Calculated properties

Compound, Case, Theory, Remark, "Integrated IR absorption intensity per cell, polarised along the surface normal [km/mol]"
Q³ α-cristobalite SiO2(101) surface (4.9 SiOH nm⁻²), "band of the O-H stretch of weakly hydrogen-bonded OH bonded to Si (the higher in wavenumber of 2 such; 2 modes per cell) at the reacting site before the step O-SiMe3* + Al2Me6 → O-Al2Me5* + SiMe4 (earlier: SiMe3(NMe2) binds at O-H and loses NMe2 as HNMe2), lateral cell size 1.6 nm²", r2SCAN+rVV10, not checked against measurements, 1.4